the aqueous half-reaction [Cu(CH3O3S)(H2O)5]⁺ + e⁻ ⇌ [Cu(CH3O3S)(H2O)3] + 2 H2O, ligand, in any protonation state: methanesulfonate
functional: PBE0-D3(BJ)/SMD//B3LYP-D4 with 12 explicit outer waters
remark: the method's mean absolute error on like measurements is 0.19 V
E°_red (vs. SHE): 0.20 V

(Sr, H) co-doped anatase TiO₂ (1 Sr_Ti + 2 H_i in 16 f.u.), most stable configuration found, fully relaxed cell, C2 symmetry, ideal anatase axes with a ≤ b
functional: PBEsol on r²SCAN+rVV10 geometries
remark: not checked against measurements
average BEC of O along a: -3.03 e
mean oxygen dynamical effective charge along the b axis: -3.03 e
Born effective charge along c averaged over all O ions: -2.70 e
average BEC of H along a: 0.54 e
mean hydrogen dynamical effective charge along the b axis: 0.54 e
Born effective charge along c averaged over all H ions: 0.37 e